First-principles data

PBE gives monoclinic ordered Sn0.25Ge0.5Si0.25O2 (space group C2) a mean electron mass of 0.56 electron masses. PBE gives Hf3N2O3 (space group Cmcm) (-0.75% uniaxial strain along [100]) a mean electron mass of 0.88 electron masses. PBEsol predicts that tetragonal LaLuAl2O6 (space group I-42m) (+1.2% uniaxial deformation along [001]) has a mean electron mass of 0.72 electron masses. LDA (VWN) gives lonsdaleite (carbon) (space group P63/mmc) (at a pressure of 2 GPa) a mean electron mass of 0.38 electron masses. Measurements on C (diamond, Fd-3m) at ambient pressure find an electron mass of 0.386 m_e (single crystal, conductivity, time-resolved cyclotron resonance).